First-principles data

* C2H4 adsorbed on a free sheet of graphene, coverage 0.77 per nm², intact: r2SCAN+rVV10 adsorption energy E_ads (negative = exothermic) -0.20 eV
* single Sb-for-Ni substitution 0.2 Å under the mixed Al–Ni termination of NiAl(110), Sb shifts off the site during geometry optimization: r2SCAN+rVV10 on rescaled rev-vdW-DF2 geometries (remark: the same calculation in rev-vdW-DF2 missed its lab check on pure metals) incorporation energy of Sb in place of Ni (Sb supplied by gaseous SbH3 minus 3/2 H2, removed atom added to the ferromagnetic Ni crystal) -1.39 eV, seg. energy (ref. like site at depth 4.2 Å, negative favors this site) -4.41 eV
* β-Si3N4(0001) with 6.0 OH and 6.0 NH per nm², etch step (*N)2(*NH)SiF + HF(g) + NH3(g) → (*N)(*NH)SiF2 + *NH + NH3(g) (HF breaking the Si-N back bond (to *N), with NH3 as the proton's relay), 1.50 nm² cell: HSE06-D3(BJ)//r2SCAN+rVV10 with a ωB97M-V cluster correction (remark: r2SCAN+rVV10 missed its lab check on barriers; a better way to the gas may need less; the surface is metastable, as it has a lower form) overall energy barrier (largest increase from any state to a subsequent one, including desorption) 1.22 eV
* low-density amorphous InGaZnO4 (4.75 g/cm³), In atom (bonded to 5 O; 2.72 Å from the defect) at interstitial H (charge +1; as a hydroxyl; nearest metals Ga at 2.4 Å, In at 2.7 Å, Zn at 2.9 Å, In at 2.9 Å and Zn at 3.2 Å): LAK on r2SCAN geometries (remark: such values missed their lab check, which had only other elements; a learned potential made the glass) ¹¹⁵In quadrupolar coupling constant C_Q -209 MHz
* P6_3mc AlN, uniform switching path through layered-hexagonal, (0001) film, ε_biax = +1%: r2SCAN+rVV10 Ps = ΔP/2 along the c axis 130.3 μC/cm², mean anion–cation relative displacement 1.143 Å, effective charge of an anion over its travel -2.99 e
* monoclinic HfO2 [P21/c], Cd on Hf's site, net spin 2 μB at charge +2 and 1 μB at charge +1: DFT-r2SCAN (remark: the same atoms are lower as another defect; one charge would lose its carrier to a band; depends on the cell's size; the host also self-traps holes; such energies were too low in their lab check) optical ionization energy (vertical) for hole detrapping from charge +2 0.12 eV
* O/CoSi(100) (Co–Si-terminated surface), most favorable site, 1.3 O atoms nm⁻²: BEEF-vdW on rescaled rev-vdW-DF2 geometries (remark: the same calculation in rev-vdW-DF2 missed its lab check on pure metals; the clean slab may be magnetic) adsorption energy Ead of oxygen with μ_O = E(H2O) − E(H2) (gas-phase molecules, Ead < 0 exothermic) -0.33 eV
* amorphous In-Ga-Zn oxide (In:Ga:Zn = 5:1:3), O atom (bonded to 1 In and 2 Ga; 2.58 Å from the defect) at interstitial H (charge +1; as a hydroxyl; nearest metals Zn at 2.3 Å, In at 2.6 Å, In at 2.7 Å, In at 2.7 Å and Zn at 3.0 Å): DFT-r2SCAN (remark: such values missed their lab check; a learned potential made the glass) ¹⁷O quadrupole coupling C_Q (eQV_zz/h) 5.38 MHz, asymmetry ηQ of the quadrupole coupling tensor 0.54